DFT results

[r2SCAN+rVV10] pristine MgO (100) facet, F atom (bonded to C, and to Mg of the surface; F-C 1.52 Å, F-surface Mg 2.08 Å) of intact adsorbed hexafluorobutadiene, at a coverage of 0.71/nm² (remark: at best metastable, as a reacted form is lower): height above the adsorbate-free surface's top heavy atom = 2.1 Å
[r2SCAN+rVV10] clean (-111) face of ZrO2 in the monoclinic phase, F atom (bonded to W; F-W 1.83 Å; one of 2 alike) of intact adsorbed WF6, at a coverage of 0.75/nm² (remark: at best metastable, as a reacted form is lower): height above the adsorbate-free surface's top heavy atom = 1.9 Å
[r2SCAN+rVV10] bare (0001)-oriented β-Si3N4 surface, C atom (in C12H9Co2O6; bonded to O and Co; C-O 1.23 Å, C-Co 1.66 Å) of reacted dicobalt hexacarbonyl tert-butylacetylene (split into C12H9Co2O6 (on N and Si) and H (on N)), at a coverage of 0.67/nm² (remark: the surface is metastable, as it has a lower form; other products may be lower): height above the adsorbate-free surface's top heavy atom = 1.6 Å
[r2SCAN+rVV10] pristine RuAl (110) facet, Co atom (bonded to 5 C, and to 2 Al and 2 Ru of the surface) of intact adsorbed CoCp2, at a coverage of 1.00/nm² (remark: partly dissociated, with a bond stretched by over 18%; may be in another magnetic state; at best metastable, as a reacted form is lower): height above the adsorbate-free surface's top heavy atom = 1.9 Å
[r2SCAN+rVV10] bare (110)-oriented surface of rutile-structured TiO2, F atom (in F4Mo; bonded to Mo; F-Mo 1.91 Å) of reacted MoF6 (split into F4MoO (with O from the slab, on O and Ti) and 2 × F (on Ti)), at a coverage of 0.87/nm² (remark: other products may be lower): height above the adsorbate-free surface's top heavy atom = 1.8 Å
[r2SCAN+rVV10] hydrogen-passivated Si(100)-2×1 surface with a single H on every dimer atom, Cl atom (bonded to Mo; Cl-Mo 2.25 Å; one of 2 alike) of intact adsorbed MoOCl4, at a coverage of 0.85/nm² (remark: partly dissociated, with a bond stretched by over 18%; at best metastable, as a reacted form is lower; a bond of the surface opens): height above the adsorbate-free surface's top heavy atom = 5.1 Å
[r2SCAN+rVV10] hydroxylated m-HfO2(-111) with terminal and bridging OH coverages of 2.3 and 2.3 nm⁻², C atom (bonded to O and Co; C-O 1.16 Å, C-Co 1.73 Å) of intact adsorbed Co(CO)3(NO), at a coverage of 0.76/nm² (remark: a bond of the surface opens): height above the adsorbate-free surface's top heavy atom = 1.1 Å
[r2SCAN+rVV10] pristine InP (110) facet, F atom (in F3S, which has no bond to the surface; bonded to S; F-S 1.53 Å) of reacted SF6 (split into F3S (with no bond to the surface), 2 × F (on In) and F (on P)), at a coverage of 0.68/nm² (remark: other products may be lower): height above the adsorbate-free surface's top heavy atom = 2.7 Å
[r2SCAN+rVV10] pristine Co(0001), F atom (in F5W; bonded to W, and to Co of the surface; F-W 1.95 Å, F-surface Co 2.14 Å; one of 2 alike) of the adsorbed product of the step WF6 → WF5* + F*, at a coverage of 1.19/nm² (remark: the product may have lower forms): height above the adsorbate-free surface's top heavy atom = 2.2 Å
[r2SCAN+rVV10] bare NiAl(110), W atom (bonded to 6 Cl, and to 2 Ni and 2 Al of the surface) of intact adsorbed WCl6, coverage 1.08 per nm² (remark: partly dissociated, with a bond stretched by over 18%; may be in another magnetic state; at best metastable, as a reacted form is lower): height above the adsorbate-free surface's top heavy atom = 2.2 Å
[r2SCAN+rVV10] Ir(111), with a quarter layer of O in fcc hollows (2×2), Cl atom (in Cl4Nb; bonded to Nb, and to Ir of the surface; Cl-Nb 2.82 Å, Cl-surface Ir 2.41 Å) of reacted NbCl5 (split into Cl4Nb (on Ir and O) and Cl (on Ir)), coverage 0.98 per nm² (remark: other products may be lower): height above the adsorbate-free surface's top heavy atom = 1.2 Å
[r2SCAN+rVV10] pristine Cu(111), N atom (bonded to 2 C and Hf; N-C 1.45 Å, N-Hf 2.04 Å) of intact adsorbed Hf(NEtMe)4, at a coverage of 0.67/nm²: height above the adsorbate-free surface's top heavy atom = 3.0 Å